Computed values

Crystal & Symmetry & Case & Method & Remark & Result \\
\hline
Ru6CoCuAl8 intermetallic & P4/mmm & neutral Ru vacancy (V_Ru) (site 1 of 4), pure-element reservoirs, 32-atom supercell & HSE06 & doubtful: it includes the strain energy of another functional's geometry & defect formation enthalpy ΔHf 1.60 eV \\
Ba4SbBr5(110) slab & C2/m & 4.7 Å thick & PET-OMAD-S (machine-learned potential) & - & surface energy 0.25 J/m^2 \\
zirconium monotelluride & P4/nmm & free-standing 2D crystal, N = 2 layers & PET-MAD-S 1.6+D3(BJ) (machine-learned potential) & - & energy of cleavage 0.53 J/m^2 \\
Zr4PtCu intermetallic & P4/mmm & - & r²SCAN & - & computed energy gap 0.00 eV \\
VMoSi2Ge2 & Aem2 & - & BEEF-vdW & - & atomic volume 14.1 Å3/atom \\
AuCu2GeTe4 & I-42m & neutral Cu vacancy (V_Cu), 32-atom supercell & r²SCAN & - & N(E) within ~0.4 eV of EF 0.497 states/eV per atom \\
scandium germanide (Sc2Ge) & P4/nmm & - & MACE-MPA-0 (machine-learned potential) & - & Hill shear modulus 46.51 GPa; Hill Young's modulus EH 114.5 GPa; elastic modulus C11 113.5 GPa; elastic modulus C12 54.78 GPa; elastic modulus C13 35.71 GPa; elastic modulus C33 162.8 GPa \\
Fe2Pt5Pd5 intermetallic & C2/m & neutral Pt on the Pd site (Pt_Pd) (next to 2 Fe, 5 Pd and 5 Pt), pure-element reservoirs, 36-atom supercell & r²SCAN & - & defect formation enthalpy ΔHf -0.10 eV \\
CoPbO6At & P312 & (11-20) surface, 5.2 Å film & HSE06 & - & conduction band minimum below the vacuum level 5.42 eV \\
PtSSe & P-3m1 & neutral Pt vacancy (V_Pt), 24-atom supercell & r²SCAN+D3(BJ) & - & average outward displacement of the defect's nearest neighbors -0.032 Å; largest displacement of a host atom 0.664 Å \\
Ca4N2Se & Cmcm & Br substituting for Se, 1 in 4 & PBEsol & doubtful: the moment doesn't fit the electron count, so bands are partly filled on this k-mesh & total spin magnetic moment of the cell 0.772 μB; largest local magnetic moment (spin contribution) 0.061 μB \\
6H-perovskite Ba3CaRu2O9 & - & - & r²SCAN & not the ground state & computed width of the largest electronic gap close to EF 0.746 eV; computed electronic gap between occupied and empty levels 0.746 eV \\
pseudobrookite magnesium dititanate & - & P dopant on an O site (P_O) (next to 1 Mg and 3 Ti), substitution level 1/30 & HLE16 & - & total spin magnetic moment of the cell 0.999 μB; largest local magnetic moment (spin contribution) 0.484 μB \\
Ba2La6Te5S3 & Imm2 & - & PBEsol & - & atomic volume 31.4 Å3/atom \\
Hf2ZrO & C2 & - & BLYP & - & N(E) within ~0.4 eV of EF 0.630 states/eV per atom \\
Mg4Au2In intermetallic & R-3m & - & r²SCAN & - & formation energy per atom -0.41 eV/atom \\